Simulation summary

When the gas-phase protolysis Rh(CH2CHCH2)3 + HN(CH3)2 → Rh(CH2CHCH2)2(N(CH3)2) + CH3CHCH2 is calculated with transition-state theory with Eckart tunneling on r²SCAN-D4//ωB97X-D3(BJ) (remark: the same calculation in ωB97M-V missed its lab check on rates), the decadic logarithm of the reaction rate constant in cm³ per molecule per second at 100 °C in the high-pressure limit is -23.3, the decadic logarithm of the reaction rate constant in cm³ per molecule per second at 200 °C in the high-pressure limit is -21.6, the decadic logarithm of the reaction rate constant in cm³ per molecule per second at 300 °C in the high-pressure limit is -20.5 and the decadic logarithm of the reaction rate constant in cm³ per molecule per second at 400 °C in the high-pressure limit is -19.7.
When an In atom (neighbours O at 2.06, 2.08, 2.10, 2.10 and 2.20 Å; nearest metal Ga at 3.15 Å) in amorphous InGaZnO4 (pristine, quenched model 5) is calculated with HSE06 ΔSCF on r²SCAN geometries (remark: not checked against measurements; a learned potential made the glass), the ΔBE(In 3d) relative to the In mean in the defect-free film is -0.13 eV.
We ran r²SCAN+rVV10 on Al_3 on TiN(111) with the next N plane completely substituted by O (most stable three-dimensional or standing geometry) (remark: an idealized termination) and found that its minimum Al–Al distance within the cluster is 2.61 Å, its minimum distance to surface O atoms is 1.82 Å, its total Bader charge of the cluster is 3.53 e, its cluster net spin magnetic moment from Hirshfeld analysis is 0.9 μB and its E_adh, frozen free-cluster reference (positive = bound) is 6.08 eV.
When gaseous RuCl2(OH) (name: dichloro(hydroxo)ruthenium) is calculated with PBE0-D3(BJ)//ωB97X-D3(BJ) (remark: not checked against measurements; a ground state's spin is unsure), the IP_vert is 9.42 eV, the adiabatic ionization energy (AIE) is 9.09 eV, the EA_vert is 2.43 eV and the adiabatic electron affinity (EA_a) is 2.85 eV.
We ran rev-vdW-DF2 on C2H5(ads) on θ-CuAl2(001) (Al-term., 10.9 N/nm² preadsorbed) (slab cell with a surface area of 1.46 nm²) (remark: the surface itself rearranges; may include a further rebuilding of the surface) and found that its total net Bader charge summed over the adsorbate atoms is -0.76 e, its adsorption-induced work function change is 0.28 eV and its harmonic ν_max of the adsorbate is 2957 cm^-1.
When an ordered monolayer of the aminosilane C16H34F3NSi (O-H* + R-SiMe2(NMe2) → O-SiMe2R* + HNMe2, R = 12,12,12-trifluorododecyl) on (0001) face of α-quartz (SiO2) carrying 9.7 geminal silanol groups per square nanometre is calculated with BEEF-vdW on rev-vdW-DF2 geometries (remark: not checked against measurements; a small difference, which magnifies errors), the incremental reaction energy per added molecule (1.95 → 2.44 nm⁻², negative if exothermic) is -1.2 eV and the incremental reaction energy per added molecule (2.44 → 3.25 nm⁻², negative if exothermic) is 1.2 eV.
When Ni(CH3N(CH3)CHCH(CH3)O)(dmap) adsorbed on Si-terminated NiSi2(111) (dmap: 1-dimethylamino-2-propoxide) is calculated with RPBE//rev-vdW-DF2 (remark: the same calculation in rev-vdW-DF2 missed its lab check), the formation energy referenced to solid Ni and gas-phase CH4, H2O, NH3 and H2 is 11.94 eV.
We ran DD-r²SCAN on a tellurium atom occupying an oxygen lattice site (TeO) in monoclinic hafnium dioxide (space group P2_1/c, #14) (O site type: 3 × Hf at mean 2.08 Å, spin polarization 0 μB at q = +2 and 1 μB at q = +1) (remark: it has rearranged away from the named sites; one charge is never the lowest (negative U)) and found that its generalized coordinate change ΔQ, charge states +2/+1 is 5.91 amu^½ Å and its max. atomic displacement, +2/+1 is 0.37 Å.
When an O atom (bonded to 1 In and 3 Zn; 3.50 Å from the defect) at an O vacancy (charge 0; the missing O was bonded to 1 In and 3 Zn; nearest metals Zn at 1.7 Å, In at 1.9 Å, Zn at 2.1 Å, Zn at 2.4 Å and Zn at 3.2 Å) in amorphous In-Zn oxide (In:Zn = 1:3) is calculated with HSE06 on r²SCAN geometries (remark: such values missed their lab check; a learned potential made the glass; it may ionize in a larger cell), the oxygen-17 quadrupolar coupling C_Q is 3.60 MHz.
When [Ru(C2H4N4)(H2O)5]3+ in water (octahedral, doublet, ligand bound by 1 ring N, protonated at ring N; ligand, in any protonation state: 3-amino-1,2,4-triazole) is calculated with B3LYP-D4/C-PCM with 12 explicit outer waters, the average Ru–N(ring) bond length is 2.001 Å, the mean bond length ⟨Ru–O_w⟩ is 2.074 Å, the total number of HBs donated to the outer solvating waters is 10 and the number of hydrogen bonds donated to the solute by outer-shell water molecules is 0.00.
We ran optB88-vdW//rev-vdW-DF2 on CH2C(CH)CH2 adsorbed on Ru(10-15) (remark: the same calculation in rev-vdW-DF2 missed its lab check) and found that its energy of formation from CH4(g) and H2(g) is 2.40 eV.
When nickel monosilicide (111) (space group Pnma, #62) (outer planes as cut: Ni/Si/Si/Ni at depths of 0.0/0.1/0.2/0.3 Å, axes: 5.2 × 3.4 × 5.6 Å) is calculated with r²SCAN+rVV10//rev-vdW-DF2 (remark: not checked against measurements), the specific surface energy is 2.34 J/m².
When the aqueous cleavage of the Si-O bond of Si(CH2Cl)(OH)2-OSiH3 (a cluster model of a low-k film or a silane's monolayer) by F⁻ (microsolvated by 3 extra waters, 1 mol/L etchant, associative route) is calculated with LC-ωPBE-D3(BJ)/SMD//B3LYP-D4 (remark: this method missed its lab check), the overall free-energy barrier ΔG‡ (25 °C, largest climb from the reactants or any earlier minimum) is 73.9 kJ/mol and the log10 k (Eyring, per bond, k in s⁻¹, 25 °C, 1 M etchant) is -0.2.
When a silver atom occupying a silicon lattice site (AgSi) in 3C-carborundum (space group F-43m, #216) (charge q = 0, 2S = 3) is calculated with r²SCAN, the d(Ag–C) for the 4 closest C atoms is 2.14 Å and the harmonic silver–carbon stretch constant for the 4 closest carbon atoms is 5.8 eV/Å².
When V_O defect in amorphous In-Ga-Zn oxide, In/Ga/Zn = 2/1/3 (E_F at the CBM, referenced to ½O2) is calculated with HISS (remark: a learned potential made the glass; not checked against measurements), the standard deviation over samples of the formation energy at the most stable site, charge +2 is 0.41 eV and the standard deviation over samples of the formation energy at the most stable site, charge 0 is 0.12 eV.
When the reaction Mg* + 2 F* + 2 HBr(g) → Mg vacancy + MgBr2(g) + 2 HF(g) at a top Mg atom (originally bonded to 5 F) on MgF2(110) (1.58 nm² cell) is calculated with HSE06-D3(BJ)//r²SCAN+rVV10 (remark: r2SCAN+rVV10 missed its lab check on which materials etch), the ΔE_rxn per atom removed (overall reaction) is 5.20 eV.
When CCHCHCHCHCC(a) → CCHCHCCHCC(a) + H(a) on the Mo(110) facet is calculated with harmonic transition-state theory on RPBE//rev-vdW-DF2, the log10 of the forward rate constant in s⁻¹ at 200 °C is 7.7, the log10 of the forward rate constant in s⁻¹ at 300 °C is 8.8, the log10 of the forward rate constant in s⁻¹ at 400 °C is 9.5 and the log10 of the reverse reaction rate per site in s⁻¹ at unit coverages and 300 °C is 5.5.
When gaseous SO2F⁻ (singlet, anion of: fluorodioxosulfur) is calculated with ωB97X-D3(BJ), the ZPE is 0.265 eV.
When C on Si's site next to interstitial H in diamond cubic Si (space group Fd-3m) (charge 0, C3v symmetry) is calculated with RPBE at r²SCAN's lattice, the C-H bond distance at the defect in the 64-site cell with one k-point is 1.128 Å.
We ran rev-vdW-DF2//r²SCAN+rVV10 on the reaction Si2H6(g) → Si2H5* + H* (dissociative adsorption) at the two atoms of one dimer (bare Si and bare Si) on clean 2×1-reconstructed Si(001) surface with one Sn atom at the nearest like surface site to which the reaction site is not bonded (in-plane supercell area 2.36 nm²) (remark: not checked against measurements) and found that its adsorption energy before reaction, E(adsorbed) − E(separated) is -0.60 eV and its reaction energy ΔE, separated reactants → product is -2.25 eV.
We ran PBE0-D3(BJ)//ωB97X-D3(BJ) on the gas-phase dissociative ionization e⁻ + SnO → Sn⁺ + O + 2 e⁻ (remark: not checked against measurements) and found that its E_th (thermochemical, 0 K) is 12.29 eV.
We ran ωB97M-V//ωB97X-D3(BJ) on the gas-phase dissociative electron attachment e⁻ + SiH(OEt)3 → Si(OEt)3 + H⁻ (remark: not checked against measurements) and found that its E_th (thermochemical, 0 K) is 3.42 eV.
We ran r²SCAN on an O atom (bonded to 3 In and 1 Zn at 1.93 to 2.19 Å) in In-Zn-O in the amorphous phase (In:Zn at. ratio 1:1) (pristine, quenched model 4) (remark: such values missed their lab check; a learned potential made the glass) and found that its oxygen-17 quadrupolar coupling C_Q is -2.41 MHz and its quadrupolar asymmetry parameter η_Q is 0.71.
We ran r²SCAN + T-matrix and Boltzmann transport on a zirconium atom occupying a silicon lattice site (ZrSi) in beta-trisilicon tetranitride (charge state 0, orientational average) (remark: this method missed its lab check; may not be converged in the phonon mesh; rough, as it's largely extrapolated to long waves; this method makes the pure crystal's conductivity far too high) and found that its lattice thermal conductivity at 300 K for a defect concentration of 1 × 10²¹ cm⁻³ is 23.8 W/mK.
When a single C-for-Ni substitution 4.3 Å under the terminating Al plane of NiAl(100) (optimized geometry has C off its nominal site) is calculated with BEEF-vdW on rescaled rev-vdW-DF2 geometries (remark: the same calculation in rev-vdW-DF2 missed its lab check on pure metals; the clean slab may be magnetic; run without spin, though it may be magnetic), the substitutional formation energy (C from CH4(g) − 2 H2(g), Ni to ferromagnetic solid Ni) is 4.72 eV.
We ran scalar-relativistic r²SCAN on an isolated pair of neutral Cl and Cs atoms (lowest electronic state found, spin-unrestricted) and found that its ⟨S²⟩ at 2 Å is 0.00, its ⟨S²⟩ at 2.2 Å is 0.00 and its ⟨S²⟩ at 2.4 Å is 0.00.
When RuO4 adsorbed on amorphous Al2O3 with 7.2 OH per 100 Å² of surface (in-plane cell area 1.11 nm²) is calculated with r²SCAN+rVV10 (remark: not checked against measurements; includes a surface proton's move; one patch of a glass that a learned potential made; the slab has a lower form), the adsorption energy for molecular (undissociated) adsorption, negative if favorable is -0.96 eV.
When Pt2Mo (space group Immm, #71) (relaxed using the r2SCAN functional, a the shortest axis and c the longest) is calculated with r²SCAN+SOC + Boltzmann transport with a constant mean free path (remark: not checked against measurements; the lattice has imaginary phonons at 295 K in one or more functionals), the Δρ_⊥/ρ_0 (orbital, averaged over three axes, Bλ = 100 T·nm) is 0.59 %, the Δρ_⊥/ρ_0 (orbital, averaged over three axes, Bλ = 1000 T·nm) is 25 %, the longitudinal orbital magnetoresistance Δρ/ρ at Bℓ = 100 T nm, averaged over three axes is 0.34 % and the longitudinal orbital magnetoresistance Δρ/ρ at Bℓ = 1000 T nm, averaged over three axes is 13 %.
We ran r²SCAN+rVV10 on the reaction Si-H + HF → Si-F + H2 of one molecule with one Si-H bond in a-Si:H (10% H, H12Si108 cell) (at one 1.5 Å bond picked as typical, with the attacked Si bonded to H at 1.50, Si at 2.35, Si at 2.36 and Si at 2.36 Å, and the leaving H to 1 Si, with the molecule beside it, before it reacts) (remark: a learned potential made the glass) and found that its Si–H distance for the scissile bond (attacked to departing atom) is 1.50 Å, its Si(attacked)–F(molecule) distance is 4.94 Å, its internuclear distance r from the transferred H to the F of the attacking molecule is 0.96 Å and its distance d between the departing hydrogen and the hydrogen being transferred is 4.84 Å.
When CuLaSb2 (space group P4/nmm, #129) (relaxed using the r2SCAN functional) is calculated with HSE06 + Boltzmann transport with a constant mean free path (remark: the same calculation in r2SCAN missed its lab check; without dispersion, so weakly bound layers or chains may lie too far apart; the mean Hall coefficient's sign depends on the scattering that is assumed; so anisotropic that a polycrystal's value can lie far from the mean), the ordinary R_H at 295 K (H ∥ a, low-field limit, negative if electron-like) is 10.0 ×10⁻¹⁰ m³/C, the ordinary Hall resistivity per unit field ρ_H/B at 295 K for weak B along c (negative for electron-like conduction) is 6.57 ×10⁻¹⁰ m³/C and the ordinary R_H at 295 K (low-field limit, directional average, negative if electron-like) is 8.88 ×10⁻¹⁰ m³/C.
When W-site Mo impurity at the mixed dislocation (b = 1/2⟨111⟩, character angle 71°) in wolfram (space group Im-3m, #229) (slip vector 1/2⟨111⟩ on (110), line sense along ⟨111⟩, one defect per 8.2 Å of dislocation length) is calculated with r²SCAN on PBEsol geometries (remark: this method missed its lab check), the E_b to the dislocation, positive if attractive is 0.11 eV.
When gaseous SnCl2(PMe3)⁺ (doublet, cation of: dichloro(trimethylphosphine)tin) is calculated with ωB97X-D3(BJ), the charge on the Sn atom from Hirshfeld population analysis (HPA) is 0.51 e, the Hirshfeld (stockholder) charge of each Cl atom is -0.12 e, the Hirshfeld charge on the trimethylphosphine ligand is 0.73 e, the Hirshfeld spin on Sn is 0.59, the unpaired spin population on each chlorine from Hirshfeld analysis is 0.12 and the Hirshfeld-integrated spin density ρ_s on the PMe3 group is 0.17.